{"formula": "Y2CoGe3", "sg": "Cm", "xc": "DFT-PBEsol", "remark": "without LO-TO splitting", "ω_max(Γ) [cm-1]": 301}